Calculated properties

- a-SiO₂ (4.1 OH/nm²), reaction [C2H3O2]* + HfCp2Me2 → Me* + [C2H3O2]Hf(C5H5)2Me (HfCp2Me2 = bis(cyclopentadienyl)dimethylhafnium) at a full inhibitor layer of acetic acid (bound by AcOH + OH* → C2H3O2* + H2O; 3.4 per nm²), 1.45 nm² supercell: rev-vdW-DF2//r2SCAN+rVV10 (remark: not checked against measurements; a higher saddle may lie on the way; an unconfirmed saddle; one patch of a glass that a learned potential made; the slab has a lower form) transition-state energy (relative to the separated reactants) 0.33 eV, activation barrier (from the adsorbed state) 1.03 eV
- elementary step CH₃CH₂OH* + F* → CH₃CH₂O* + HF* on Mo(110): rev-vdW-DF2 (remark: not checked against measurements) reaction energy (each species adsorbed separately) 0.07 eV
- amorphous SiBCN with 8% H (modelled as Si28B24N54C8H10), one NH3 molecule, at one cell's lowest site, centred 1.88 Å from the nearest atom of the undisturbed glass, closest contact N to B 1.57 Å: rev-vdW-DF2 on r2SCAN+rVV10 geometries (remark: not checked against measurements; the glass is a bond-switching model; for the intact gas, which may also react with the glass) solution energy (from the free gas, negative if bound) -1.13 eV
- c-silicon, complex of O in an interstitial position and a substitutional B dopant (Oᵢ–B_Si), charge -1, atom: Si with 1 O at 1.62 Å, 1 B at 2.03 Å and 2 Si at 2.38 Å, 1.6 Å from the defect: PBEsol ΔSCF on r2SCAN geometries (remark: such values missed their lab check; one k-point can split like atoms by about 0.3 eV; the frozen core may make Si's shifts 10 to 20% too large) core-level Si 2p binding-energy shift (relative to the perfect crystal) 0.18 eV
- gas-phase dissociative ionization e⁻ + Ru(EtCp)2 → Ru(EtCp) + EtCp⁺ + 2 e⁻: ωB97M-V//ωB97X-D3(BJ) (remark: not checked against measurements; a ground state's spin is unsure) thermochemical threshold energy at 0 K 13.83 eV
- hydroxylated monoclinic HfO2(001), with 7.6 bridging OH per nm², surface O atom (bonded to 2 Hf, and to Mo of the adsorbate; 0.2 Å below the adsorbate-free surface's top heavy atom) beside the adsorbed product of the step O-H* + MoO2Cl2 → O-MoO2Cl* + HCl, coverage 0.95 per nm²: r2SCAN ΔSCF on r2SCAN+rVV10 geometries (remark: its lab check passed, but had no case like this; the product may have lower forms) core-level O 1s binding energy (from the vacuum level of the adsorbate-free surface, calibrated to one measured line) 535.87 eV, core-level O 1s binding-energy shift (relative to the substrate's own line) 0.57 eV, initial-state part of the O 1s shift (relative to the substrate's own line) 0.57 eV, final-state (screening) part of the O 1s shift (relative to the substrate's own line) 0.00 eV
- reaction Ta((CH3)3CN)(N(CH3)2)(NH)* → Ta((CH3)3CN)(NH)* + N(CH3)2* on N-terminated ε-TaN(10-11): rev-vdW-DF2 (remark: this method puts whole depositions too far uphill) reaction energy (each species adsorbed separately) 0.30 eV
- amorphous InGaZnO4 with 6.9 OH per nm², O atom (bonded to C and Al, and to Ga of the surface) of intact adsorbed AlMe2(OiPr), coverage 0.86 per nm²: r2SCAN ΔSCF on r2SCAN+rVV10 geometries (remark: not checked against measurements; one small patch, and a learned potential made the glass; the surface is metastable, as it has a lower form; a bond of the surface opens) core-level O 1s binding-energy shift (relative to O bonded to C and Al in gaseous AlMe2(OiPr)) 0.01 eV, initial-state part of the O 1s shift (relative to O bonded to C and Al in gaseous AlMe2(OiPr)) 1.18 eV, final-state (screening) part of the O 1s shift (relative to O bonded to C and Al in gaseous AlMe2(OiPr)) -1.17 eV
- hydrolytic cleavage of the silicon–oxygen bond of the SiO₂ model compound Si(OSiH₃)(OH)₂-OSiH₃ facilitated by aqueous HF, with 3 extra explicit water molecules and 1 M etchant, via an associative route: r2SCAN-D4/SMD//B3LYP-D4 (remark: this method missed its lab check) Gibbs energy of the product complex relative to the separated reactants (25 °C) 30.2 kJ/mol
- HI adsorbed on Si-terminated ZrSi2(021) (axes c < a < b): rev-vdW-DF2 (remark: this method missed its lab check on binding energies) harmonic free energy of adsorption at 10 Pa (200 °C) 0.59 eV, harmonic free energy of adsorption at 10 Pa (300 °C) 0.81 eV, harmonic free energy of adsorption at 10 Pa (400 °C) 1.03 eV
- stack of α-In2Se3-type Ga2Se3 (fourfold side up), α-In2Se3-type Ga2Se3 (fourfold side down) and α-In2Se3-type Ga2Se3 (fourfold side down) (bottom to top) in AcBbA BaAcB AbBcA stacking, bottom-up stacking notation, uppercase anions: optB86b-vdW (remark: not checked against measurements; rough, as the gap is nearly or fully closed) spacing between the facing atomic planes of layers 1 and 2 (from the bottom) 3.247 Å, spacing between the facing atomic planes of layers 2 and 3 (from the bottom) 3.163 Å
- polar Pca2₁ phase of HfO₂ with 6.25 cat.% Al and 6.25 cat.% Ta, at zero stress, single quasirandom Hf₂₈Al₂Ta₂O₆₄ supercell without domain walls, tensor axes: 1 long axis, 3 along P (P = 0 in fluorite): DFT (r2SCAN) (remark: not checked against measurements) piezoelectric constant d33 -1.8 pm/V, piezoelectric constant d31 -8.5 pm/V, piezoelectric constant d32 -1.3 pm/V, piezoelectric constant d15 -7.3 pm/V, piezoelectric constant d24 7.4 pm/V, piezoelectric constant d33,f of a clamped film (along c) -3.95 pm/V
- GaF₃(011̄2) surface with one added formula unit of GaF₃, reaction Ga* + 3 F* + 3 SiCl4(g) → GaCl3(g) + 3 SiFCl3(g) at the added Ga atom (originally bonded to 6 F), 2.01 nm² surface cell: r2SCAN+rVV10 (remark: this method missed its lab check on which materials etch) overall reaction energy per atom removed 0.23 eV
- clean TiN (100) facet, full inhibitor layer of butylphosphonic acid (bound by BuPO3H2 → PC4H10O3* + ½ H2), grafting density 5.6 molecules/nm², 1.78 nm² simulation cell: r2SCAN+rVV10 (remark: this method missed its lab check on layers' densities and losses; its electronic state is in doubt) mean reaction energy per molecule -3.55 eV, reaction energy of putting back the most weakly held molecule -3.58 eV
- In(OH)₂(H₂O)–NH₂ + H2O (aqueous In–N cleavage, InN cluster model), hydrolysis in pure H₂O, 3 explicit waters in addition to the reactants: r2SCAN-D4/SMD//B3LYP-D4 (remark: this method missed its lab check; the change with temperature is unreliable; the metal has fewer neighbors than in many solids, so may react far more easily than its film; the metal may hold too few waters; ωB97M-V's barriers on metals are below measured ones) log10 of the Eyring rate per bond in s⁻¹ (80 °C, in pure water) 6.8, log10 of the Eyring rate per bond in s⁻¹ (160 °C, in pure water) 6.8
- amorphous 1:3:2 indium-gallium-zinc oxide, O atom (bonded to 2 Ga and 1 Zn; to 2 Ga and 2 Zn without the defect; 2.78 Å from the defect) at an O vacancy holding two H (charge +2; as one H on metal and a hydroxyl; the missing O was bonded to 1 Ga and 3 Zn; nearest metals Ga at 1.7 Å, Zn at 2.1 Å, Zn at 2.2 Å, Zn at 2.7 Å and Ga at 3.0 Å): DFT (r2SCAN) (remark: not checked against measurements; a learned potential made the glass; includes a lasting rearrangement of the glass; without the cell's charged background, about 0.2 eV higher per unit of positive charge; with the core hole its sign may differ) initial-state O 1s binding-energy shift (relative to its element's mean in the defect-free film) 0.55 eV, initial-state O 1s binding-energy shift (relative to the same atom without the defect) 0.50 eV
- gaseous Hf(NMe2)2, name: bis(dimethylamido)hafnium: B2GP-PLYP-D3(BJ)//ωB97X-D3(BJ) (remark: not checked against measurements) vertical ionization energy 5.89 eV, adiabatic ionization energy 5.72 eV
- reaction (Cp)* → CHCHCHCHCH* on Si-terminated MnP-type RhSi(011) (axes b < a < c): rev-vdW-DF2 (remark: this method missed its lab check) activation barrier from the adsorbed reactant 1.84 eV
- gas-phase abstraction CuCl + H → Cu + HCl: PW6B95-D3(BJ)//ωB97X-D3(BJ) (remark: the same calculation in ωB97M-V missed its lab check on activation energies) activation enthalpy at 298 K (from separated reactants, doublet path) -44.8 kJ/mol
- bare Ru(0001), reaction Ru(chd)(CO)3 → Ru(chd)(CO)2* + CO* (Ru(chd)(CO)3 = tricarbonyl(1,3-cyclohexadiene)ruthenium) at a full inhibitor layer of bis(dimethylamino)dimethylsilane (bound by SiMe2(NMe2)2 → SiC6H17N2* + ½ H2; 1.9 per nm²), less one molecule per cell,, 1.57 nm² cell, gas at 10 Pa: transition-state theory on optB88-vdW//r2SCAN+rVV10 (remark: not checked against measurements; an unconfirmed saddle; with estimated vibrations) Arrhenius activation energy of the reaction from the adsorbed state (250 °C) 0.06 eV, log10 of the rate constant of the reaction from the adsorbed state in s⁻¹ (250 °C) 12.5, log10 of the reverse rate constant in s⁻¹ (250 °C) 9.1, log10 of the forward rate per site in s⁻¹, ignoring the reverse reaction (250 °C) 4.2
- polar Pca2₁ phase of ZrO₂ with 6.25 cat.% Ga and 6.25 cat.% Ta, 0 GPa, Zr₂₈Ga₂Ta₂O₆₄ quasirandom supercell, single configuration: hybrid DFT (HSE06) (remark: not checked against measurements) lattice constant a 5.280 Å, lattice constant b 5.028 Å, lattice constant c 5.063 Å
- the gas-phase dissociative ionization e⁻ + IrCp(PH3) → IrCp + PH3⁺ + 2 e⁻: r2SCAN-D4//ωB97X-D3(BJ) (remark: not checked against measurements) thermochemical threshold energy at 0 K 12.19 eV
- dissociation of adsorbed CH₃N(CH)CH₃ into adsorbed CH₃N(C)CH₃ and H on the Al/Rh-terminated RhAl(110) surface: harmonic transition-state theory on rev-vdW-DF2 (remark: this method missed its lab check on barriers) log10 of the forward rate constant in s⁻¹ (200 °C) 9.3, log10 of the forward rate constant in s⁻¹ (300 °C) 9.9, log10 of the forward rate constant in s⁻¹ (400 °C) 10.4, log10 of the backward rate constant in s⁻¹ (300 °C, per site at unit coverages) 4.8
- rock salt magnesium oxide, P in an interstitial position (Pᵢ): DD-RSH-CAM (remark: a lower state may be missing; the guest may have taken a host atom's site; the host's gap may be too wide; this method missed its lab check) transition level above valence band (-1/-3) 7.16 eV, transition level below conduction band (-1/-3) 1.37 eV